Calculated properties

hydroxylated α-Al2O3(0001) slab carrying 15.3 bridging OH groups per square nanometer of surface, surface O atom (bonded to H and 2 Al, and to Ti of the adsorbate; level with the adsorbate-free surface's top heavy atom) beside the adsorbed product of the step O-H* + O-TiCl3* → (O)2TiCl2* + HCl (earlier: TiCl4 binds at O-H and loses Cl as HCl), coverage 0.73 per nm² | r²SCAN ΔSCF on r²SCAN+rVV10 geometries (remark: its lab check passed, but had no case like this; the product may have lower forms) | O 1s BE (vs. E_vac of the adsorbate-free surface, one-point calibration to experiment) 536.25 eV | ΔE_B(O 1s) relative to the substrate line 2.01 eV | initial-state component of the O 1s binding energy shift with respect to the substrate line 1.67 eV | final-state (screening) contribution to the O 1s binding energy shift from the substrate line 0.34 eV
a-InGaZnO4 at a low density of 5.24 g/cm³, metal with a share of the trapped electrons at an O vacancy holding one H (charge -1; with two electrons trapped on metals) | LAK ΔSCF on r²SCAN geometries (remark: not checked against measurements; a learned potential made the glass; some sites may ionize in a larger cell; some sites include a lasting rearrangement of the glass; most sites are probably less stable than at charge +1) | 1σ spread of the In 3d core-level binding-energy shift over 28 sites where that atom is In 0.36 eV
O-deficient site (V_O) with 2 F added, close to the a-HfO2/a-SiO2 interface, 0.8 Å into the amorphous SiO2 from interface 1 | HSE06 (remark: one site in one model; shallow levels aren't counted) | charge state stable throughout the band gap of amorphous HfO2 0.00 e
alpha-quartz SiO2 (space group P3221), Zr on Si's site next to interstitial Li, net spin 0 μB at charge +1 and 1 μB at charge 0 | DD-r²SCAN (remark: such barriers missed their lab check, and real ones can be far lower) | Marcus barrier for electron capture in charge state +1 0.41 eV
Si–O bond cleavage in SiF3-OSi(OH)3 (a cluster model of SiO2) by H3PO4 in aqueous solution, 2 further explicit waters, etchant at 1 mol/L, associative path | ωB97M-V/SMD//B3LYP-D4 (remark: this method missed its lab check) | Gibbs energy change ΔG for forming the prereaction complex from the separated reactants at 25 °C 11.4 kJ/mol | relative Gibbs energy of TS1 (Si-O formation, 25 °C, separated reactants taken as zero) 13.2 kJ/mol | ΔG of the first intermediate (adduct) vs. separated reactants at 25 °C 0.1 kJ/mol | Gibbs energy of the Si–O bond-forming transition state (TS2) at 25 °C measured from the reactants at infinite separation 25.9 kJ/mol | G_rel of intermediate 2 (adduct, 25 °C, reference: reactants at infinite separation) 13.0 kJ/mol | ΔG(TS3, 2 H transfers) vs. separated reactants at 25 °C 46.6 kJ/mol
SiHCl3* → SiHCl2* + Cl* on Co/Si-terminated CoSi(100) with 4.3 preadsorbed PF3 per nm², 1.17 nm² cell | harmonic transition-state theory on r²SCAN+rVV10//rev-vdW-DF2 (remark: the same calculation in rev-vdW-DF2 missed its lab check on clean surfaces' barriers; an adsorbed state may be short-lived; the saddle has no imaginary mode on a rigid slab; an earlier saddle may be higher; the slab's lower magnetic state isn't used) | log10(k_f/s⁻¹) at 200 °C -2.1 | log10(k_f/s⁻¹) at 300 °C 0.2 | log10(k_f/s⁻¹) at 400 °C 1.8
otherwise H-covered Si(110), reaction GeCl3* + H* → GeCl2* + HCl(g) (elimination from an adsorbed fragment; the group's Cl leaves with the other site's H) at two bonded surface atoms (Si-GeCl3 and Si-H), 1.25 nm² cell | RPBE//r²SCAN+rVV10 (remark: not checked against measurements; the saddle may be that of another motion) | activation energy 2.05 eV | E_a,rev (from adsorbed products) 0.33 eV
A-type La2O3, Cr-for-La substitution, net spin 5 μB at charge -2 and 4 μB at charge -3 | HSE06 (remark: one charge is never the lowest (negative U); the spin is unsure; it has rearranged away from the named sites; such energies were too low in their lab check) | vertical absorption energy for exciting an electron from the defect at charge -3 to the conduction band 1.41 eV
amorphous Ga-Zn oxide (Ga:Zn = 1:5), Ga atom (bonded to 4 O at 1.82 to 1.89 Å) (the lower in coupling of 2 such), defect-free, quenched sample 5 | r2SCAN (remark: such values missed their lab check; a learned potential made the glass) | ⁷¹Ga quadrupole coupling constant (C_Q) -13.7 MHz | quadrupole asymmetry parameter η 0.66
clean aluminum (111) surface, ordered monolayer of the alkyne C10H18 (R-C≡CH → RCC* + ½ H2, R = octyl), 4.84 molecules per nm², 1 per cell | optB88-vdW on rev-vdW-DF2 geometries (remark: this kind of calculation missed its lab check; such changes were mostly too negative; noisy by about 0.05 eV; a thicker slab binds a little more weakly) | change in work function after coating (Δφ) -1.39 eV
Nb (space group Im-3m), self-supporting film (orientation (110), thickness 1.17 nm), 5 atomic layers, with 6.4 H atoms/nm² adsorbed in an ordered layer on the top face, 300 K, current along [1-1-1] | RPBE on rescaled r²SCAN geometries (remark: not checked against measurements) | ballistic conductance per unit width G/W 17.7 G₀/nm | G_ballistic/A 1.16 ×10¹⁵ S/m² | per-area ballistic conductance ratio (G/A)/(G/A)_bulk 0.632 | ratio of electrical conductivity to that of the bulk for a common constant relaxation time 0.450 | G_bal/G_bal,clean along the same crystal direction 0.860
B2Ti (space group P6/mmm), vacancy-mediated In diffusion, on Ti's site, paired with a vacancy of Ti, rich limits set by the pure elements or spontaneous vacancies, ignoring other compounds | RPBE on r²SCAN geometries (remark: the same calculation in r2SCAN missed its lab check; may not be converged with the cell's size; diffusion in real samples may be far faster) | diffusion activation energy at the equilibrium vacancy concentration under Ti-rich conditions 10.11 eV | diffusion activation energy at the equilibrium vacancy concentration under B-rich conditions 7.00 eV